According to r2SCAN, one additional H atom incorporated in an amorphous W36Si14N50 matrix (in one cell, at the most stable site, with nearby atoms W 1.86, W 1.91, N 2.45 Å away) (remark: a learned potential made the glass) has a Bader charge of H of -0.37 e, a rough partial volume of H of -1.3 Å³, a change in the cell's magnetic moment on adding H of -0.51 μB and a largest displacement of a host atom (one of N) of 0.88 Å.
According to r2SCAN, brittle cleavage on a (0001) plane containing an interstitial hydrogen layer in Ru in No. 194 (H in the uncleaved crystal, H areal density 5.26 nm⁻², i.e. 1 per 3 primitive 2D cells, uncharged cell, interlayer spacing 2.13 Å at the cut) has a Bader charge of H of -0.22 e, a shortest H-Ru distance of 1.928 Å and an expansion normal to the sheet of 0.08 Å.
At the r2SCAN level, brittle cleavage on a (111) plane containing an interstitial hydrogen layer in Ir in No. 225 (hydrogen sheet concentration 7.82/nm², equivalent to 1 in every 2 primitive planar cells, neutral supercell, split at an interlayer distance of 2.22 Å and then relaxed, H on the exposed face) shows a Bader charge of H of -0.05 e, a shortest H-Ir distance of 1.585 Å and a height of H above the outermost host atom of 1.58 Å.
According to r2SCAN, H interstitial in an amorphous Sn-Zn mixed oxide (Sn:Zn = 1:2 by moles of metal) (q = 0, H–Zn = 1.79 and 1.80 Å, nearest O at 2.19 Å from H) (remark: a learned potential made the glass) has a Bader charge of H of -0.17 e.